First-principles data

## clean (110) facet of Mo, reaction Mo(NtBu)2(NMe2)2 → Mo(NtBu)2(NMe2)* + NMe2* (Mo(NtBu)2(NMe2)2 = bis(tert-butylimido)bis(dimethylamido)molybdenum) at a full inhibitor layer of 3-hexyne (bound by hexyne → C6H9* + ½ H2; 3.3 per nm²), less one molecule per cell,, 1.54 nm² periodic slab, gas held at 10 Pa
transition-state theory on optB88-vdW//r²SCAN+rVV10 results
remark: not checked against measurements; a product has no bond to the surface, and might desorb; from a constrained structure, not a true saddle; with estimated vibrations
log10 of the net rate per site in s⁻¹, ignoring competing reactions (150 °C): -30.9
log10 of the net rate per site in s⁻¹, ignoring competing reactions (250 °C): -26.4
log10 of the net rate per site in s⁻¹, ignoring competing reactions (350 °C): -23.3

## SiOCH model surface of methylated a-SiO₂ (2.8 Si-CH₃/nm², 1.4 OH/nm²), reaction O-H* + GeCl4 → O-GeCl3* + HCl, 1.45 nm² periodic slab, gas held at 10 Pa
transition-state theory on rev-vdW-DF2//r²SCAN+rVV10 results
remark: this method missed its lab check on sticking probabilities; one patch of a glass that a learned potential made; the slab may have a lower form
log10 of the net rate per site in s⁻¹, ignoring competing reactions (150 °C): -7.8
log10 of the net rate per site in s⁻¹, ignoring competing reactions (250 °C): -6.4
log10 of the net rate per site in s⁻¹, ignoring competing reactions (350 °C): -5.5
log10 of the net rate per site in s⁻¹, ignoring competing reactions (450 °C): -4.7

## clean (110) facet of W, reaction Hf(OiPr)4 → C12H27HfO4* + H* (by C-H scission; Hf(OiPr)4 = tetraisopropoxohafnium) at a full inhibitor layer of acetic acid (bound by AcOH → C2H3O2* + ½ H2; 7.4 per nm²), 1.48 nm² periodic slab, gas held at 10 Pa
transition-state theory on optB88-vdW//r²SCAN+rVV10 results
remark: not checked against measurements; from a constrained structure, not a true saddle; the final products' energy is unknown; the inhibitors move aside, over an unknown barrier; with estimated vibrations
log10 of the net rate per site in s⁻¹, ignoring competing reactions (150 °C): -45.1
log10 of the net rate per site in s⁻¹, ignoring competing reactions (250 °C): -37.8
log10 of the net rate per site in s⁻¹, ignoring competing reactions (350 °C): -32.7

## NH₂/NH-terminated amorphous Si₃N₄ (4.3 NH₂/nm², 4.3 NH/nm²), reaction N-H* + Hf(NMe2)4 → N-Hf(NMe2)3* + HNMe2 (Hf(NMe2)4 = tetrakis(dimethylamido)hafnium) at a full inhibitor layer of benzotriazole (bound by benzotriazole + NH2* → C6H4N3* + NH3; 3.4 per nm²), 1.16 nm² periodic slab, gas held at 10 Pa
transition-state theory on optB88-vdW//r²SCAN+rVV10 results
remark: not checked against measurements; from a constrained structure, not a true saddle; its edge-sharing tetrahedra may be unusually reactive; one patch of a glass that a learned potential made; the final products' energy is unknown; the slab has a lower form; with estimated vibrations
log10 of the net rate per site in s⁻¹, ignoring competing reactions (150 °C): -45.2
log10 of the net rate per site in s⁻¹, ignoring competing reactions (250 °C): -37.8
log10 of the net rate per site in s⁻¹, ignoring competing reactions (350 °C): -32.8

## amorphous Al₂O₃ film surface with an areal OH density of 7.2/nm², reaction phenol → OPh* + H* (by O-H scission), 1.11 nm² periodic slab, gas held at 10 Pa
transition-state theory on ωB97M-V//r²SCAN+rVV10 results
remark: r2SCAN+rVV10 missed its lab check on sticking probabilities; a lower path may exist; includes a surface proton's move; one patch of a glass that a learned potential made; the product can fall back, so it assumes a further step that takes 1 s; the slab has a lower form; with estimated vibrations
log10 of the net rate per site in s⁻¹, ignoring competing reactions (150 °C): -0.6
log10 of the net rate per site in s⁻¹, ignoring competing reactions (250 °C): -2.6
log10 of the net rate per site in s⁻¹, ignoring competing reactions (350 °C): -4.5
log10 of the net rate per site in s⁻¹, ignoring competing reactions (450 °C): -5.8

## clean (0001) facet of Ru, reaction Ru(tmm)(CO)3 → C7H5O3Ru* + H* (by C-H scission; Ru(tmm)(CO)3 = tricarbonyl(trimethylenemethane)ruthenium) at a full inhibitor layer of N,N-dimethylaniline (bound by PhNMe2 → C8H10N* + ½ H2; 1.9 per nm²), 1.57 nm² periodic slab, gas held at 10 Pa
transition-state theory on r²SCAN+rVV10 results
remark: not checked against measurements; assumes that the H is carried off; the inhibitors move aside, over an unknown barrier; with estimated vibrations
log10 of the net rate per site in s⁻¹, ignoring competing reactions (150 °C): -13.9
log10 of the net rate per site in s⁻¹, ignoring competing reactions (250 °C): -11.5
log10 of the net rate per site in s⁻¹, ignoring competing reactions (350 °C): -9.8

## amorphous HfO₂ film surface with an areal OH density of 6.7/nm², reaction O-H* + GeH4 → O-GeH3* + H2, 1.19 nm² periodic slab, gas held at 10 Pa
transition-state theory on HSE06-D3(BJ)//r²SCAN+rVV10 results
remark: r2SCAN+rVV10 missed its lab check on sticking probabilities; one patch of a glass that a learned potential made
log10 of the net rate per site in s⁻¹, ignoring competing reactions (150 °C): -12.6
log10 of the net rate per site in s⁻¹, ignoring competing reactions (250 °C): -10.1
log10 of the net rate per site in s⁻¹, ignoring competing reactions (350 °C): -8.4
log10 of the net rate per site in s⁻¹, ignoring competing reactions (450 °C): -7.1

## Cu2O(100) with 5.6 bridging OH per nm² (a model of copper's native oxide), reaction O-H* + AlMe2(OiPr) → O-AlMe2* + iPrOH (AlMe2(OiPr) = isopropoxodimethylaluminium), 1.43 nm² cell, gas at 10 Pa
transition-state theory on rev-vdW-DF2//r²SCAN+rVV10 results
remark: this method missed its lab check on sticking probabilities; includes a rearrangement of the surface
log10 of the net rate per site in s⁻¹, ignoring competing reactions (150 °C): 4.4
log10 of the net rate per site in s⁻¹, ignoring competing reactions (250 °C): 4.3
log10 of the net rate per site in s⁻¹, ignoring competing reactions (350 °C): 4.3
log10 of the net rate per site in s⁻¹, ignoring competing reactions (450 °C): 4.1